At the LDA level, ScInGa2O6 (scandium indium gallium oxide) (space group #146) (remark: doubtful: it includes the strain energy of another functional's geometry) shows a ΔHf of -2.47 eV atom⁻¹.

At the PBE level, Cu2TaNbO6 (space group R32) (remark: doubtful: it includes the strain energy of another functional's geometry) shows a ΔHf of -1.94 eV atom⁻¹.

At the PBE level, ordered Ga0.5Al0.5P (space group #160) (biaxially strained by -3% in the (0001) plane) shows a lowest optical-branch frequency at the BZ center (negative for an imaginary mode) of 80.47 cm⁻¹.

At the PBE level, PdTe2 (space group P-3m1) (-1% biaxial strain in the (0001) plane) shows a lowest optical-branch frequency at the BZ center (negative for an imaginary mode) of 79.36 cm⁻¹.

According to r²SCAN, Nb6BiSb (niobium bismuth antimonide) (space group #200) has a ΔHf of -0.20 eV atom⁻¹.

According to rev-vdW-DF2, SnSeTe (space group #186) has a N(E) within ~0.2 eV of EF of 0.616 states/eV per atom.

According to SevenNet-0 (machine-learned potential), ZrSiO4 (space group #216) (biaxially strained by -1.5% in the (110) plane) has a lowest optical-branch frequency at the BZ center (negative for an imaginary mode) of -46.75 cm⁻¹.

According to PBEsol, a free-standing 2D crystal of WS2 (tungsten sulfide) (uniaxial strain εxx = +1.5%, x ∥ shortest lattice vector) has a work function φ of 5.68 eV.

According to PET-OMAD-S (machine-learned potential), Ge11Si3 (space group #8) has a Hill shear modulus of 42.17 GPa, a Young's modulus (Voigt–Reuss–Hill average) of 105.2 GPa, a ν_VRH of 0.247, an empirical-model Hv of 6.367 GPa, a longitudinal sound velocity vl (polycrystalline) of 5.144 km s⁻¹ and a polycrystalline shear wave velocity of 2.981 km s⁻¹.

At the PBE level, CuS (copper sulfide) (space group #131) (+0.5% axial strain in the [110] direction) shows a mean transverse strain ε_trans of -0.225 %.

At the MACE-MPA-0 (machine-learned potential) level, a free-standing 2D crystal of Ta3MoSe8 (tantalum molybdenum selenide) shows a ΔHf of -0.75 eV atom⁻¹.

At the PBE+D3(BJ) level, Hf2S2SeTe (space group #156) (biaxially strained by +1.2% in the (0001) plane) shows a unit-cell parameter a of 3.646 Å, a c of 12.64 Å, a ρ of 7.161 g/cm^3, an average distance from each atom to its closest neighbor of 2.641 Å, a shortest S–X distance (X in the first shell) of 2.528 Å and a longest center-to-vertex distance in the S coordination polyhedron of 2.576 Å.